First-principles data

At the RPBE-D3(0) on r2SCAN+rVV10 geometries level, one N2 molecule on free-standing graphene with a divacancy (remark: r2SCAN+rVV10 missed its lab check on the few such cases measured; bonds of the sheet break open; one such state, which may not be the lowest) shows an energy with respect to the free gas in the chemisorbed configuration of -3.89 eV.